RbGaH4 in F-43m, biaxially strained by -0.5% in the (111) plane by r2SCAN => theoretical E_gap 5.15 eV
Ti4AlC2Se in P-6m2, in the unit cell of Ti4GaC2Se by HSE12 => theoretical E_gap 0.00 eV
ordered Zn0.5Cd0.5P2 in Pc, +4.5% [010]/[001] shear strain by HISS => theoretical E_gap 2.34 eV
copper(I) tetracyanoborate in P-43m, biaxially strained by -1.6% in the (001) plane by LDA => theoretical E_gap 3.32 eV
Cs2OsO2Cl4 in C2/m by HSE06 => theoretical E_gap 3.43 eV
Au2HgSiS3Te in Cm, +1.5% biaxial strain in the (001) plane by r2SCAN => theoretical E_gap 0.35 eV
alpha-boron in R-3m, 5 GPa by WC => theoretical E_gap 1.36 eV; vs lab value: B (phase not stated) at ambient pressure: band gap = 1.5 eV (approximate)
ordered Nb0.5Ta0.5Mo2 in Cmmm, +4.5% [100]/[001] shear strain by vdW-DF2 => theoretical E_gap 0.00 eV